DFT results

Crystal  Case  Method  Remark  Result
tetragonal (P42/nmc) ZrO2 with La on 6.25% of the cation sites and compensating vacancies on 1.56% of the O sites, with the dopants filling adjacent cation planes in turn, normal to the polar phase's c axis  stress-free, Zr30La2O63 cell  HSE06 on r2SCAN+rVV10 geometries  not checked against measurements  calculated band gap (counting any defect levels) 5.54 eV
16-formula-unit anatase TiO<sub>2</sub> cell containing 1 Zn_Ti and 1 oxygen vacancy (V_O)  cell relaxed to zero stress, most favorable configuration found, in space group Pm  PBEsol  not checked against measurements  calculated band gap 2.14 eV
layered hexagonal (held flat) AlN with Zr on 6.25% of the cation sites and compensating vacancies on 2.08% of the cation sites  stress-free, one quasi-random Al44Zr3N48 cell  HSE06 on r2SCAN+rVV10 geometries  this method missed its lab check  calculated band gap (counting any defect levels) 4.03 eV
Mg-substituted polar orthorhombic HfO<sub>2</sub> with Mg on 3.12% of cation sites and 1.56% of the O sites vacant to compensate it  (001)-oriented film at -2% epitaxial strain, biaxial, one Hf<sub>31</sub>MgO<sub>63</sub> special quasirandom structure, uniform switching through the t-phase  HSE06 on r2SCAN+rVV10 geometries  -  calculated band gap (at the transition state) 5.92 eV